Calculated properties

r2SCAN+U+rVV10 shifted to the HSE06 gap gives MnO2 (R-3m, no. 166) a direct absorption onset at α = 1 μm⁻¹ of 3.48 eV, a calculated onset energy in excess of the band gap Eg of 0.18 eV, a direct absorption onset at α = 10 μm⁻¹ of 3.79 eV, a direct absorption coefficient at 589 nm of 0.00 per μm and an ideal solar cell efficiency for a 0.5 μm thick absorber with direct absorption only of 1.3 %. r²SCAN predicts that CeZrN2Te (P2_1/m, no. 11) has a mn* at 3° to the bc-plane normal of 8.2 m0, a conduction-band effective mass at 3° from the c axis of 17 m0 and a me*[010] of 31 m0.